Formula & Case & Theory & Remark & Result \\
\hline
gaseous SnCl(NH2)2⁺ & singlet, cation of: diamidochlorotin & ωB97X-D3(BJ) & - & zero-point vibrational energy (ZPVE) 1.407 eV; highest ν$_{harm}$ 3713 cm-1 \\
Cl-covered Si(001)-2×1, strained by +3.0% in its plane & reaction C (second layer) + Si (top layer) → C (top layer) + Si (second layer) (direct exchange between the top two layers; the two bonded atoms swap places directly, with no adatom or vacancy to help), 2.51 nm² supercell & RPBE//r2SCAN+rVV10 & not checked against measurements & activation energy 2.57 eV; reverse activation energy from an intermediate 1.43 eV \\
ZrO$_{2}$ (Pca2₁) doped with Ti at 6.25% of the cation sublattice & Zr$_{30}$Ti$_{2}$O$_{64}$ SQS supercell, one configuration, matched to the polar phase's (001) plane at 0% biaxial strain, own lowest-energy orientation & HSE06 on r2SCAN+rVV10 geometries & not checked against measurements & calculated band gap (counting any defect levels) 4.68 eV \\
Cl_Si in NbSi$_{2}$(10$\bar{1}$2) (Si-terminated, top-plane site) & relaxed Cl position: off-site & rev-vdW-DF2 & - & height h of Cl above the top atoms of the bare surface 0.92 Å; Cl displacement from the ideal lattice site 1.72 Å; r(Cl–nearest Nb) 2.51 Å; atoms-in-molecules (AIM) charge of chlorine -0.63 e; maximum host-atom displacement 0.30 Å \\